With r²SCAN+rVV10, we obtain for ruthenium cluster (n = 5) on a bare alpha-phase Al2O3(0001) substrate (lowest-energy geometry found, no chemical reaction with the support) (remark: this method missed its lab check; the flat form isn't level) a binding energy per atom against isolated adatoms (positive if bound) of 2.19 eV, an energy to detach one atom as an isolated adatom of 2.69 eV, an energy per atom relative to the bulk metal of 2.64 eV, a binding energy per atom against free atoms (positive if bound) of 4.03 eV and an energy to split into adsorbed clusters of 3 and 2 atoms of 3.43 eV. Calculations on Pt3/Ru(0001) (lowest-energy geometry found, no chemical reaction with the support) with r²SCAN+rVV10 (remark: this method missed its lab check) yield a binding energy per atom against isolated adatoms (positive if bound) of 0.28 eV, an energy to detach one atom as an isolated adatom of 0.60 eV, an energy per atom relative to the bulk metal of 0.25 eV and a binding energy per atom against free atoms (positive if bound) of 5.86 eV. Calculations on Au_2 supported on single-layer h-BN (lowest-energy geometry found, no chemical reaction with the support) with DFT (PBEsol) (remark: the same calculation in r2SCAN+rVV10 missed its lab check; a cluster changed between flat and heaped in this method) yield a binding energy per atom against isolated adatoms (positive if bound) of 1.41 eV, an energy to detach one atom as an isolated adatom of 2.82 eV, an energy per atom relative to the bulk metal of 1.92 eV and a binding energy per atom against free atoms (positive if bound) of 1.82 eV. Calculations on Ir5 adsorbed on NH2-terminated α-cristobalite SiO2(101) with 4.9 groups per nm² (lowest-energy geometry found, no chemical reaction with the support) with DFT (PBEsol) (remark: the same calculation in r2SCAN+rVV10 missed its lab check; may include a change of the surface itself; rests on an intact structure that is metastable against reacting with the surface; the surface is metastable, as it has a lower form) yield a binding energy per atom against isolated adatoms (positive if bound) of 1.24 eV, an energy to detach one atom as an isolated adatom of 1.74 eV, an energy per atom relative to the bulk metal of 3.34 eV and a binding energy per atom against free atoms (positive if bound) of 5.04 eV. Calculations on Al_2/ML-MoS2 (ML = monolayer) (lowest-energy geometry found, no chemical reaction with the support) with rev-vdW-DF2 (remark: the same calculation in r2SCAN+rVV10 missed its lab check) yield a binding energy per atom against isolated adatoms (positive if bound) of 0.17 eV, an energy to detach one atom as an isolated adatom of 0.34 eV, an energy per atom relative to the bulk metal of 1.66 eV and a binding energy per atom against free atoms (positive if bound) of 1.69 eV. Calculations on Ag_5/ML-WS2 (ML = monolayer) (lowest-energy geometry found, no chemical reaction with the support) with r²SCAN+rVV10 (remark: this method missed its lab check; the flat form isn't level) yield a binding energy per atom against isolated adatoms (positive if bound) of 1.04 eV, an energy to detach one atom as an isolated adatom of 1.41 eV, an energy per atom relative to the bulk metal of 1.42 eV, a binding energy per atom against free atoms (positive if bound) of 1.75 eV and an energy to split into adsorbed clusters of 3 and 2 atoms of 1.70 eV. With rev-vdW-DF2, we obtain for the Mo_2 cluster on OH/H-terminated Si(100)-(2×1) (one OH and one H per dimer, all OH on the same side of the dimer row) (lowest energy found, reactions with the surface allowed) (remark: the same calculation in r2SCAN+rVV10 missed its lab check; an atom lies within the surface; includes the cost of raising sunken adatoms to the surface; it reacts with the surface, and a lower structure may well be missing) a binding energy per atom against isolated adatoms (positive if bound) of 0.60 eV. With DFT (PBEsol), we obtain for a 5-atom W cluster on Cu(111) (lowest form found, unreacted with the surface) (remark: the same calculation in r2SCAN+rVV10 missed its lab check) a binding energy per atom against isolated adatoms (positive if bound) of 2.99 eV, an energy per atom relative to the bulk metal of 2.58 eV, a binding energy per atom against free atoms (positive if bound) of 6.57 eV and an energy to split into adsorbed clusters of 3 and 2 atoms of 3.09 eV.